Crystal	Case	Method	Remark	Result
gaseous ZnCl(OCH2CF3)	-	PBE0-D3(BJ)	-	dipole moment of the molecule, μ 1.88 D; highest occupied molecular orbital (HOMO) energy -8.44 eV; calculated HOMO-LUMO separation 7.06 eV; ZPE 127.5 kJ mol⁻¹; standard molar entropy at 298 K 402 J/(mol K); strongest IR band position (harmonic) 1216 cm^-1
gas-phase reaction Cu(C5Me5) → Cu + C5Me5	-	ωB97M-V//PBE0-D3(BJ)	not checked against measurements	bond-breaking enthalpy at 298 K 189.7 kJ mol⁻¹; ΔG (298 K, 1 bar) 142 kJ mol⁻¹; ΔG (500 K, 1 bar) 111 kJ mol⁻¹; ΔG (700 K, 1 bar) 80 kJ mol⁻¹
intermediate of the gas-phase ligand exchange WF6 + Al(N(CH3)2)3 → W(N(CH3)2)F5 + Al(N(CH3)2)2F	in the singlet state, with the new bonds and those yet to be cleaved	ωB97X-D3(BJ)	-	S − S(separated reactants) at 298 K and 1 bar -188.1 J/(mol K); net charge of the first reactant fragment from Hirshfeld population analysis -0.07 e
Si(100)-(2×1), with one H on each dimer atom	etch step (*Si)2(*SiH)SnF + HF(g) → (*Si)(*SiH)SnF2 + *SiH (HF breaking the Sn-Si back bond; Sn in place of the reacting Si atom), 1.18 nm² cell	HSE06-D3(BJ)//r2SCAN+rVV10 with a ωB97M-V cluster correction	not checked against measurements	reactant adsorption energy (negative if bound) -0.58 eV; relative energy of the product (separated reactants = 0) 0.03 eV
am-SiO2 with a surface OH concentration of 4.1 per nm²	C atom (in a molecule with no bond to the surface; bonded to 3 H and C) of intact adsorbed Si(nPr)(OMe)3, surface coverage 0.69 nm⁻²	HSE06 ΔSCF on r2SCAN+rVV10 geometries	its lab check passed, but had no case like this; one small patch, and a learned potential made the glass; the surface is metastable, as it has a lower form	C 1s BE (vs. E_vac of the adsorbate-free surface, one-point calibration to experiment) 289.47 eV
ZrO2 (amorphous)	reaction Zr-O + H2 → Zr-H + H-O of one molecule with one Zr-O bond, at one 2.13 Å bond picked as typical, with the attacked Zr bonded to 6 O, and the leaving O to 3 Zr at angles of 110° and 143° to the bond, with the molecule beside it, before it reacts	r2SCAN+rVV10	a learned potential made the glass; other bonds change too	distance between the attacked Zr and the leaving O 2.16 Å; interatomic distance from the attacked Zr center to the attacking H of the reacting molecule 2.24 Å; distance between the attacking H of the molecule and the transferred H 0.76 Å; O···H distance (leaving atom to transferred atom) 2.42 Å
star-C4 adsorbed on Si-terminated NbSi2(10-12)	star-C4: three bare carbon atoms around a fourth	rev-vdW-DF2	-	shortest adsorbate-to-substrate C–Si bond distance 1.80 Å; shortest adsorbate-to-substrate C–Nb bond distance 2.20 Å; length of the longest C-C bond within the adsorbed species 1.50 Å
gas-phase dissociation SnMe3(vinyl) → SnMe3 + C2H3	-	ωB97M-V//ωB97X-D3(BJ)	not checked against measurements	bond dissociation energy at 0 K 3.31 eV